crystal, space group, case, theory, remark, IP [eV], observed
1T-hafnium(IV) selenide, -, "2D form, 2 monolayers", WC, -, 5.52, -
wurtzite indium monophosphide(10-10), -, 7.1 Å thick film, RPBE+D3, -, 5.04, InP (F-43m): ionisation energy 5.75 eV
Cd3SSeTe(010), "Cm, monoclinic", 4.4 Å thick film, LDA, -, 5.91, -
Mg2ZnO3, -, "slab cut parallel to the (001) plane, thickness ≈ 9 Å, indexed as {110} in the underlying cubic cell", GGA-PBE, -, 4.38, -
GaNbS2Se2, "Pm, monoclinic", "2D form, 1L nanosheet", HSE03, doubtful, 5.75, -
Na2PtC2, P-3m1, "(11-20) surface, 9.1 Å film", r²SCAN, -, 3.38, -
W2MoS5Se, -, "neutral point defect S_W (next to 5 S and 1 Se) in a sheet, calculated in a cell of 27 atoms", HSE06@PBE, doubtful, 5.23, -
ordered InTe0.5Se0.5, "Cm, monoclinic", "2D form, 1L nanosheet", r2SCAN+rVV10, doubtful, 5.96, -
chalcopyrite ZnSnAs2, I-42d, "(110) surface, 10.3 Å film", GGA-PBEsol, -, 4.86, -
Sb2SeTe2, "Cm, monoclinic", "2D form, 2 monolayers", rev-vdW-DF2, doubtful, 5.26, -
silicon(IV) oxide (SiO2), "I-4, tetragonal", "(110) surface plane, 6.3 Å thick film", r²SCAN, -, 8.49, SiO2 (amorphous): ionisation energy 9.4 eV
Ge5SiP6, "Cm, monoclinic", "2D form, 2 monolayers", PBE+D3(BJ), -, 4.99, -
Y2HfSiO7(010), "Cm, monoclinic", 13.8 Å thick film, GGA-PBE, -, 5.59, -
Ga2AlP3(100), "Imm2, orthorhombic", 5.8 Å thick film, GGA-PBEsol, -, 5.50, -
carborundum (SiC), "P6_3/mmc, hexagonal", "(10-10) surface plane, 5.0 Å thick film", GGA-PBE, -, 5.78, "SiC (cubic, F-43m): ionisation energy 7 eV (photoemission threshold)"
indium monoantimonide-I(110), -, 9.4 Å thick film, HSE, -, 4.94, "ionisation energy 4.77 eV (single crystal, (110) face, photoelectric threshold)"
aluminium orthophosphate (AlPO4), "I-4, tetragonal", "(100) surface plane, 7.6 Å thick film", HSE06@PBE, -, 9.82, -
clinoenstatite-type magnesium metagermanate(001), -, 5.1 Å thick film, GGA-PBEsol, -, 6.39, -
BiScSeTe2, -, "neutral Se-on-Te antisite (next to 2 Bi and 1 Sc) in a sheet, 20-atom cell", GGA-PBEsol, doubtful, 5.43, -
Pb2MgSeTe2(110), "I4mm, tetragonal", 9.4 Å thick film, r²SCAN, -, 4.66, -
ordered Zr0.5Ti0.5O2(100), "Pmn2_1, orthorhombic", 5.8 Å thick film, HSE03, -, 8.48, -
ordered Mg0.75Cd0.25O(010), "C2/m, monoclinic", 7.7 Å thick film, GGA-PBE, -, 4.60, -
PbSnSeTe, R3m, "(11-20) surface, 4.5 Å film", PBE0@PBE, -, 5.42, -
Al5GaAs6(10-10), "P31m, trigonal", 12.1 Å thick film, r2SCAN+D3(BJ)-ATM, -, 5.61, -